First-principles data

DFT (r2SCAN) predicts that As4 La2 Ni3 (P-4m2, tetragonal) has an E_hull of 32 meV per atom.
HSE06 with spin–orbit coupling predicts that the In0.4375Ga0.5625P0.3125Sb0.6875/InP interface, (001) orientation, at the in-plane lattice constant of InP has a conduction band step from In0.4375Ga0.5625P0.3125Sb0.6875 to InP of -0.266 eV and a computed band gap of In0.4375Ga0.5625P0.3125Sb0.6875 of 0.551 eV.
r2SCAN with spin–orbit coupling predicts that Ba2Fe2Si2C (C2/m) has a magnetocrystalline anisotropy energy per unit volume of 0.16 MJ/m³ and an E_MAE of 0.075 meV per magnetic atom.
r2SCAN with spin–orbit coupling gives MnCo4Ga5 (P4/mmm) a Mn orbital magnetic moment (spin quantization axis along c) of 0.022 Bohr magnetons and a Mn orbital moment for magnetization along the a axis of 0.011 Bohr magnetons.
r2SCAN+rVV10 predicts that Au1 Ge1 Rb1 S3 (C2/m, monoclinic) has an absolute value of the nuclear quadrupole coupling constant of gold of 760 MHz and a maximum gold nuclear quadrupole resonance (NQR) frequency of 380 MHz.
DFT (r2SCAN) gives the 197Au Mössbauer resonance in Au2 Cu2 Zn3 (R-3m, rhombohedral) a QS(Au) of 0.30 mm/s, a principal component of the electric field gradient at the gold site of 2.81 ×10²¹ V/m² and an EFG asymmetry (Au) of 0.00.
DFT (r2SCAN) predicts that Mn2 Rh1 Se4 (Cm, monoclinic) has a 1D u_rms(Mn) at 0 K of 0.050 Å, a 1D u_rms(Rh) at 0 K of 0.036 Å and a 1D u_rms(Se) at 0 K of 0.043 Å.
r2SCAN with HSE06 band edges predicts that a native Ga interstitial in Ga4 Mg1 O7 (C2/c, monoclinic) (growth conditions most conducive to defect formation) (remark: further charges may be stable) has a defect formation energy with E_F halfway between the VBM and CBM of -1.12 eV.
r2SCAN with HSE06 band edges predicts that vanadium-site Si in dreyerite (bismuth orthovanadate) (remark: further charges may be stable) has an E(−/0) - E_VBM of 0.34 eV.
DFT (r2SCAN) predicts that Ga4 Ni1 Pt1 Sc2 (Amm2, orthorhombic) has a principal component of the electric field gradient at the platinum site of 13.0 ×10²¹ V/m² and an EFG asymmetry (Pt) of 0.12.
r2SCAN+U gives Eu1 P1 S4 Tl1 (Pnma, orthorhombic) an AFM–PM transition temperature T_N of 3.5 K, a MFA critical temperature T_c of 6.8 K, a paramagnetic Curie temperature θ_p of -5.4 K and a magnon bandwidth W of 0.55 meV.
r2SCAN+rVV10 with HSE06 band edges predicts that Sr3BiN(110) covered by Ir(110) (remark: this method failed a lab check: a barrier's change between two metals on one substrate) has a hole injection barrier of 0.31 eV.